Hf₂Ni₃Si (hafnium nickel silicide) (space group P6₃/mmc, hexagonal) | DFT-r2SCAN (remark: −3.09 eV and −3.26 eV on other faces) | COOH adsorption energy (r2SCAN) -2.57 eV
ThFe3Al2 (space group Cmmm), (110) surface | DFT-r2SCAN | COOH adsorption energy (r2SCAN) -1.59 eV | HCOO adsorption energy (r2SCAN) -3.30 eV | r²SCAN relative adsorption energy ΔΔE_ads(COOH − HCOO) 1.714 eV
intermetallic Mg₃MnNi₈ (101̄1) (space group R3m, rhombohedral) | DFT-r2SCAN | COOH adsorption energy (r2SCAN) -2.03 eV | HCOO adsorption energy (r2SCAN) -2.80 eV | r²SCAN relative adsorption energy ΔΔE_ads(COOH − HCOO) 0.768 eV
intermetallic BaAu₅Sn₂ (103) (space group Immm, orthorhombic) | DFT-r2SCAN | COOH adsorption energy (r2SCAN) -1.25 eV | HCOO adsorption energy (r2SCAN) -1.91 eV | r²SCAN relative adsorption energy ΔΔE_ads(COOH − HCOO) 0.658 eV
La2Au5Sn3 (space group C2/c), (001) surface | DFT-r2SCAN | COOH adsorption energy (r2SCAN) -1.44 eV | HCOO adsorption energy (r2SCAN) -2.91 eV | r²SCAN relative adsorption energy ΔΔE_ads(COOH − HCOO) 1.475 eV
La3Ni (space group Pnma), (001) surface | DFT-r2SCAN | COOH adsorption energy (r2SCAN) -2.84 eV | HCOO adsorption energy (r2SCAN) -4.70 eV | r²SCAN relative adsorption energy ΔΔE_ads(COOH − HCOO) 1.865 eV
Ni₂O₃ (nickel oxide) (space group R3̄c, rhombohedral), (011̄2) surface | DFT-r2SCAN | COOH adsorption energy (r2SCAN) -2.39 eV | HCOO adsorption energy (r2SCAN) -0.88 eV | r²SCAN relative adsorption energy ΔΔE_ads(COOH − HCOO) -1.507 eV
FeCo6Ge3 (space group P21/m), (001) surface | DFT-r2SCAN | COOH adsorption energy (r2SCAN) -1.06 eV | HCOO adsorption energy (r2SCAN) -1.85 eV | r²SCAN relative adsorption energy ΔΔE_ads(COOH − HCOO) 0.791 eV